First-principles data

- KO3Br (R3m), (11-20) surface, 14.8 Å film: PBEsol+D3 (remark: doubtful: it includes the strain energy of another functional's geometry) surface formation energy 0.38 J/m^2
- PtNiAl2 (I4/mmm), (100) surface, 10.4 Å film: DFT (r2SCAN) surface formation energy 1.46 J/m^2
- Ni (Fm-3m), (111) surface, 16.0 Å film: DFT-PBE (remark: doubtful: it includes the strain energy of another functional's geometry) surface formation energy 1.94 J/m^2; vs experimental value: Ni (Fm-3m): mean surface energy = 2.28 J/m² (solid-vapor surface)
- LiNbO3-type ZnGeO₃, (112̄0) face, 10.1 Å film: rigid-ion Morse (force field) (remark: doubtful: the cell isn't fully relaxed) surface formation energy 1.91 J/m^2